Simulation summary

Q: What does SevenNet-0 (machine-learned potential) give for rhombohedral Hg3Mg2S4Se (R3m)?
A: The formation enthalpy is -0.6 eV atom⁻¹.

Task: estimate the SevenNet-0 (machine-learned potential) result for orthorhombic hafnium tin oxide (HfSnO4) (Pnc2).
Answer: formation enthalpy -2.6 eV atom⁻¹

Task: estimate the rSCAN result for monoclinic titanium nickel silicide (Ti3NiSi4) (Pm) (remark: doubtful: it includes the strain energy of another functional's geometry).
Answer: formation enthalpy -0.5 eV atom⁻¹

Q: What does PET-MAD-S 1.6 (machine-learned potential) give for rhombohedral CN4Ti5 (R-3m)?
A: The formation enthalpy is -1.8 eV atom⁻¹.

As measured, IrO2 (P42/mnm) has a formation enthalpy of -241.5 kJ/mol, or -0.8343 eV/atom (298 K).
Q: What does vdW-DF-C09 give for IrO2 (Pa-3)?
A: The formation enthalpy is -1.1 eV atom⁻¹.

Q: What does r²SCAN give for rhombohedral titanium bismuth manganese oxide (TiBiMn2O6) (R3) (remark: doubtful: it includes the strain energy of another functional's geometry)?
A: The formation enthalpy is -2.2 eV atom⁻¹.

Task: estimate the PBE result for tetragonal AsB2Fe4Ni (I4/mcm).
Answer: formation enthalpy -0.2 eV atom⁻¹

Task: estimate the LDA result for cubic nickel chromium sulfide (NiCr2S4) (Fd-3m) (remark: doubtful: it includes the strain energy of another functional's geometry).
Answer: formation enthalpy -0.7 eV atom⁻¹

Task: estimate the revPBE result for orthorhombic lithium chromium niobium oxide (LiCrNbO4) (Imma).
Answer: formation enthalpy -2.2 eV atom⁻¹

Task: estimate the MS2 result for tetragonal barium calcium palladium arsenide (BaCaPd4As4) (I4/mmm) (remark: doubtful: it includes the strain energy of another functional's geometry).
Answer: formation enthalpy -0.7 eV atom⁻¹

Task: estimate the WC result for MoRuN2 (Pnnm) (remark: doubtful: it includes the strain energy of another functional's geometry).
Answer: formation enthalpy -0.1 eV atom⁻¹

Task: estimate the MACE-MPA-0 (machine-learned potential) result for trigonal CGeSnTi (P3m1) (remark: doubtful: it relaxed to a cell whose proportions differ from the given one's by over 8%).
Answer: formation enthalpy 0.4 eV atom⁻¹